First-principles data

regular As-As bond with added H and F near the interface of Al2O3 on As-terminated In0.5Ga0.5As(001), in the In0.5Ga0.5As, 1.2 Å away from interface 1 with Al2O3, top (001) face, arsenic termination by HSE06 hybrid DFT (remark: one site in one model; shallow levels aren't counted; includes a wider rearrangement of the stack) -> sole stable charge state within the In0.5Ga0.5As band gap 0.00 e